Formula & Space group & System & Method & Result \\
\hline
CsSrAlI$_6$ & P312 & - & HSE06 & theoretical min. direct gap 3.417 eV \\
VW$_2$ & I4/mmm & - & PBEsol & mean atomic volume 14.7 Å3/atom \\
ScTaP2 & R-3m & on the lattice of ScZrP2 & LAK & electronic DOS in a window of about ±0.2 eV centered on the Fermi energy 0.400 states/eV per atom; average Fermi velocity 5.098 10⁵ m/s \\
Y3CuNi2 & P4/mmm & - & BEEF-vdW & electronic DOS in a window of about ±0.2 eV centered on the Fermi energy 0.742 states/eV per atom \\